Simulation summary

## Hf2AlBi3 [#115]
r2SCAN meta-GGA results
ε_2^inter(3 eV): 22
ε_2^inter(5 eV): 11

## CaAg3Rh4O12 [#204]
r2SCAN meta-GGA results
Ag 4d PDOS per atom integrated over occupied states: 9.2
normalized first moment of the occupied Ag 4d projected density of states about E_F: -4.63 eV
Rh 4d PDOS per atom integrated over occupied states: 7.1
normalized first moment of the occupied Rh 4d projected density of states about E_F: -3.23 eV
O 2p PDOS per atom integrated over occupied states: 4.9
normalized first moment of the occupied O 2p projected density of states about E_F: -4.32 eV

## LiBaAlP2 [#12]
r2SCAN meta-GGA results
CBM effective mass: 0.41 m_0

## CdO [#221]
r2SCAN meta-GGA results
real relative permittivity (n² − k²) at 633 nm: 6.9
ε″(633 nm): 3.3